DFT results

SiC in Imm2
functional: WC
calculated lowest direct band-gap energy E_dir: 1.541 eV
expt.: SiC (3C, F-43m): smallest direct gap 6.0 eV (298 K)

Pb3Ca2BaS6 in C2/m
functional: r²SCAN+SOC
calculated lowest direct band-gap energy E_dir: 1.628 eV

Pt2ZrS2Se4 in C2/m, using the ZrSn2S2Se4 cell parameters
functional: BEEF-vdW
calculated lowest direct band-gap energy E_dir: 0.893 eV

Na4Be4AsP3 in I4mm, at 6 GPa
functional: evGW@r²SCAN
calculated lowest direct band-gap energy E_dir: 2.738 eV